First-principles data

crystal & case & functional & remark & E$_{removal}$ (easiest site found, any ligands from the surface) [eV] \\
\hline
AlN(10$\bar{1}$0) with one NH$_2$ on each top Al and one H on each top N, after 4.3 NH$_2$ per nm² are replaced by Br & removal of one surface atom as AlBr3(g), 0.93 nm² cell & HSE06//r2SCAN+rVV10 & not checked against measurements; an upper bound & 9.44 \\